{"formula": "ZrOSe", "sg": "R-3m, no. 166", "xc": "r²SCAN+rVV10", "D_calc [g/cc]": 5.73, "signed distance to the hull of all other phases (positive above) [meV/atom]": 55, "cohesive energy per atom [eV atom⁻¹]": 6.47}
{"formula": "Ca2CoNbO6", "sg": "P21/c, no. 14", "xc": "r2SCAN meta-GGA", "D_calc [g/cc]": 4.96, "signed distance to the hull of all other phases (positive above) [meV/atom]": 20, "cohesive energy per atom [eV atom⁻¹]": 5.99}
{"formula": "Li2ThTc2O7", "sg": "I4/mmm, no. 139", "xc": "r2SCAN meta-GGA", "D_calc [g/cc]": 6.55, "signed distance to the hull of all other phases (positive above) [meV/atom]": 155, "cohesive energy per atom [eV atom⁻¹]": 5.77}
{"formula": "NaBr2", "sg": "R-3m, no. 166", "xc": "r2SCAN meta-GGA", "D_calc [g/cc]": 3.22, "signed distance to the hull of all other phases (positive above) [meV/atom]": 28, "cohesive energy per atom [eV atom⁻¹]": 2.42}
{"formula": "Rb4AuF5", "sg": "R-3m, no. 166", "xc": "r2SCAN meta-GGA", "D_calc [g/cc]": 4.53, "signed distance to the hull of all other phases (positive above) [meV/atom]": 46, "cohesive energy per atom [eV atom⁻¹]": 3.53}
{"formula": "Cs3AsBr3Cl3", "sg": "R3c, no. 161", "xc": "r²SCAN+rVV10", "D_calc [g/cc]": 3.46, "cohesive energy per atom [eV atom⁻¹]": 2.98}
{"formula": "Ti2RuH2", "sg": "I4/mmm", "xc": "r2SCAN meta-GGA", "D_calc [g/cc]": 6.53, "signed distance to the hull of all other phases (positive above) [meV/atom]": 66, "DOS(E_F) [per eV per atom]": 0.29}
{"formula": "metaboric acid", "sg": "P212121, no. 19", "experimental value": "HBO2 (cubic, P-43n): density = 2.487 g/cm³ (single crystal)", "xc": "r2SCAN meta-GGA", "D_calc [g/cc]": 2.64, "signed distance to the hull of all other phases (positive above) [meV/atom]": 41, "cohesive energy per atom [eV atom⁻¹]": 5.52}
{"formula": "Li4ZnIrO6", "sg": "Cm", "xc": "r2SCAN meta-GGA", "D_calc [g/cc]": 5.43, "signed distance to the hull of all other phases (positive above) [meV/atom]": 67, "cohesive energy per atom [eV atom⁻¹]": 4.28}
{"formula": "antimony triiodide", "sg": "Pnma, no. 62", "experimental value": "SbI3 (R-3): cohesive energy = 1.73 eV per atom (heats of formation); SbI3 (rhombohedral, R-3): density = 4.92 g/cm³ (298 K)", "xc": "r²SCAN+rVV10", "D_calc [g/cc]": 4.96, "cohesive energy per atom [eV atom⁻¹]": 2.11}
{"formula": "FeCo3", "sg": "P4/mmm", "xc": "r2SCAN meta-GGA", "D_calc [g/cc]": 8.63, "signed distance to the hull of all other phases (positive above) [meV/atom]": 14, "cohesive energy per atom [eV atom⁻¹]": 4.81, "DOS(E_F) [per eV per atom]": 0.85}
{"formula": "U3HfSb5", "sg": "P63/mcm", "xc": "r2SCAN meta-GGA", "D_calc [g/cc]": 10.51, "signed distance to the hull of all other phases (positive above) [meV/atom]": -66, "cohesive energy per atom [eV atom⁻¹]": 4.65, "DOS(E_F) [per eV per atom]": 0.60}
{"formula": "zinc-blende GaAs", "sg": "F-43m", "experimental value": "density = 5.32 g/cm³ (zincblende, 300 K), cohesive energy = 155 kcal/mol (zincblende)", "xc": "r2SCAN meta-GGA", "D_calc [g/cc]": 5.28, "signed distance to the hull of all other phases (positive above) [meV/atom]": -454, "cohesive energy per atom [eV atom⁻¹]": 3.31}
{"formula": "NaLaS4", "sg": "I422", "xc": "r2SCAN meta-GGA", "D_calc [g/cc]": 3.64, "signed distance to the hull of all other phases (positive above) [meV/atom]": 34, "cohesive energy per atom [eV atom⁻¹]": 4.20}
{"formula": "CoMn2OsO6", "sg": "P1, no. 1", "xc": "r²SCAN+U", "D_calc [g/cc]": 7.01, "signed distance to the hull of all other phases (positive above) [meV/atom]": 43}
{"formula": "Cs2Na2IrO4", "sg": "C2/m, no. 12", "xc": "r2SCAN meta-GGA", "D_calc [g/cc]": 5.73, "signed distance to the hull of all other phases (positive above) [meV/atom]": 4, "cohesive energy per atom [eV atom⁻¹]": 3.84}
{"formula": "layered perovskite distrontium ruthenate", "sg": "I4/mmm, no. 139", "experimental value": "density = 5.911 g/cm³ (K2NiF4 type)", "xc": "r2SCAN meta-GGA", "D_calc [g/cc]": 5.88, "signed distance to the hull of all other phases (positive above) [meV/atom]": -11, "cohesive energy per atom [eV atom⁻¹]": 5.39, "DOS(E_F) [per eV per atom]": 0.22}
{"formula": "Na3AuO2", "sg": "P42/mnm, no. 136", "xc": "r2SCAN meta-GGA", "D_calc [g/cc]": 4.65, "signed distance to the hull of all other phases (positive above) [meV/atom]": -44, "cohesive energy per atom [eV atom⁻¹]": 3.26}
{"formula": "Sc3Ir9B4", "sg": "R-3m, no. 166", "xc": "DFT (PBE)", "D_calc [g/cc]": 14.05, "signed distance to the hull of all other phases (positive above) [meV/atom]": 102, "cohesive energy per atom [eV atom⁻¹]": 6.99, "DOS(E_F) [per eV per atom]": 0.41}
{"formula": "potassium hexafluoroantimonate(V)", "sg": "Fm-3m, no. 225", "experimental value": "KSbF6 (cubic, Ia-3): density = 3.457 g/cm³", "xc": "DFT (PBE)", "D_calc [g/cc]": 2.34, "signed distance to the hull of all other phases (positive above) [meV/atom]": -236, "cohesive energy per atom [eV atom⁻¹]": 3.86}
{"formula": "Y3Mg3Ga2Si", "sg": "P-6", "xc": "r2SCAN meta-GGA", "D_calc [g/cc]": 4.23, "cohesive energy per atom [eV atom⁻¹]": 3.68, "DOS(E_F) [per eV per atom]": 0.45}
{"formula": "SiOCl2", "sg": "P-1, no. 2", "xc": "r²SCAN+D4", "D_calc [g/cc]": 2.08, "signed distance to the hull of all other phases (positive above) [meV/atom]": 15}
{"formula": "Th2URe2", "sg": "P4/mbm, no. 127", "xc": "r2SCAN meta-GGA", "D_calc [g/cc]": 15.30, "signed distance to the hull of all other phases (positive above) [meV/atom]": 199, "cohesive energy per atom [eV atom⁻¹]": 6.33, "DOS(E_F) [per eV per atom]": 0.82}
{"formula": "CsCr3OS3", "sg": "Cmmm, no. 65", "xc": "r2SCAN meta-GGA", "D_calc [g/cc]": 3.79, "signed distance to the hull of all other phases (positive above) [meV/atom]": 84, "cohesive energy per atom [eV atom⁻¹]": 4.14, "DOS(E_F) [per eV per atom]": 0.39}
{"formula": "barium bromoiodide", "sg": "Pnma, no. 62", "experimental value": "BaIBr (Pnma): density = 5.2 g/cm³ (single crystal, Eu-doped)", "xc": "r²SCAN+rVV10", "D_calc [g/cc]": 5.16, "signed distance to the hull of all other phases (positive above) [meV/atom]": -46, "cohesive energy per atom [eV atom⁻¹]": 4.09}
{"formula": "K2CdO2", "sg": "Pbcn, no. 60", "xc": "r2SCAN meta-GGA", "D_calc [g/cc]": 3.88, "signed distance to the hull of all other phases (positive above) [meV/atom]": -22, "cohesive energy per atom [eV atom⁻¹]": 2.99}
{"formula": "Li2AgSb", "sg": "F-43m", "xc": "DFT (PBE)", "D_calc [g/cc]": 5.49, "signed distance to the hull of all other phases (positive above) [meV/atom]": -25, "cohesive energy per atom [eV atom⁻¹]": 2.57}
{"formula": "Bi2InO6", "sg": "P42/mnm, no. 136", "xc": "r2SCAN meta-GGA", "D_calc [g/cc]": 8.28, "signed distance to the hull of all other phases (positive above) [meV/atom]": 37, "cohesive energy per atom [eV atom⁻¹]": 3.88, "DOS(E_F) [per eV per atom]": 0.18}
{"formula": "CsCu2F5", "sg": "C2/c, no. 15", "xc": "r2SCAN meta-GGA", "D_calc [g/cc]": 4.76, "signed distance to the hull of all other phases (positive above) [meV/atom]": -4, "cohesive energy per atom [eV atom⁻¹]": 3.77}
{"formula": "manganese orthogermanate", "sg": "Fd-3m, no. 227", "experimental value": "Mn2GeO4 (δ, Sr2PbO4 type, Pbam): density = 5.68 g/cm³ (X-ray density)", "xc": "r2SCAN meta-GGA", "D_calc [g/cc]": 5.28, "signed distance to the hull of all other phases (positive above) [meV/atom]": 11, "cohesive energy per atom [eV atom⁻¹]": 5.00}
{"formula": "RbNaIrO4", "sg": "Cm, no. 8", "xc": "r2SCAN meta-GGA", "D_calc [g/cc]": 4.99, "signed distance to the hull of all other phases (positive above) [meV/atom]": 167, "cohesive energy per atom [eV atom⁻¹]": 4.03}
{"formula": "MgCdI4", "sg": "R-3m", "xc": "vdW-DF3-opt2", "D_calc [g/cc]": 5.14, "signed distance to the hull of all other phases (positive above) [meV/atom]": 2}